C$_{14}$H$_{18}$Br$_2$I$_2$N$_2$ (No. 2) by r2SCAN+rVV10 => elastic stiffness C24 -5.5 GPa, elastic stiffness C25 2.1 GPa, elastic stiffness C26 -5.5 GPa, elastic stiffness C34 -0.1 GPa, elastic stiffness C35 0.9 GPa, elastic stiffness C36 -1.7 GPa
Al2S3 (Cc) by r2SCAN => elastic stiffness C11 75.0 GPa, elastic stiffness C12 19.5 GPa, elastic stiffness C13 17.6 GPa, elastic stiffness C22 67.5 GPa, elastic stiffness C23 14.7 GPa, elastic stiffness C33 111 GPa
PdSeTe$_2$Y$_4$ (No. 10) by r2SCAN+rVV10 => elastic stiffness C11 109 GPa, elastic stiffness C12 39.9 GPa, elastic stiffness C13 47.2 GPa, elastic stiffness C22 116 GPa, elastic stiffness C23 52.3 GPa, elastic stiffness C33 99.8 GPa
Br$_4$CuK$_2$ (No. 123) by r2SCAN+rVV10 => elastic stiffness C11 30.5 GPa, elastic stiffness C12 4.3 GPa, elastic stiffness C13 7.4 GPa, elastic stiffness C33 25.5 GPa, elastic stiffness C44 7.3 GPa, elastic stiffness C66 6.2 GPa
YPdCuGa2 (I-4m2) by r2SCAN => elastic stiffness C11 128 GPa, elastic stiffness C12 87.4 GPa, elastic stiffness C13 98.7 GPa, elastic stiffness C33 146 GPa, elastic stiffness C44 39.1 GPa, elastic stiffness C66 35.6 GPa
InS$_6$Se$_2$Ti$_5$ (No. 12) by r2SCAN => elastic stiffness C46 8.3 GPa
Sc8Cu2Au (C2/m) by r2SCAN => elastic stiffness C11 109 GPa, elastic stiffness C12 50.1 GPa, elastic stiffness C13 43.1 GPa, elastic stiffness C22 123 GPa, elastic stiffness C23 57.8 GPa, elastic stiffness C33 93.8 GPa
Ag$_4$Ga$_2$Zn (No. 71) by r2SCAN (remark: elastically unstable) => elastic stiffness C11 139 GPa, elastic stiffness C12 66.0 GPa, elastic stiffness C13 57.6 GPa, elastic stiffness C22 130 GPa, elastic stiffness C23 73.9 GPa, elastic stiffness C33 147 GPa
sodium metaphosphate (NaPO$_3$) (No. 2) by r2SCAN => elastic stiffness C45 0.0 GPa, elastic stiffness C46 0.8 GPa, elastic stiffness C56 -1.2 GPa
gadolinium zirconate (Gd$_2$Zr$_2$O$_7$) (No. 12) by r2SCAN => elastic stiffness C46 19.8 GPa
NScTi (No. 62) by r2SCAN => elastic stiffness C11 315 GPa, elastic stiffness C12 62.6 GPa, elastic stiffness C13 33.5 GPa, elastic stiffness C22 305 GPa, elastic stiffness C23 56.6 GPa, elastic stiffness C33 249 GPa
Hf4CoAg (P4/mmm) by r2SCAN => elastic stiffness C11 230 GPa, elastic stiffness C12 56.1 GPa, elastic stiffness C13 98.6 GPa, elastic stiffness C33 160 GPa, elastic stiffness C44 77.2 GPa, elastic stiffness C66 56.6 GPa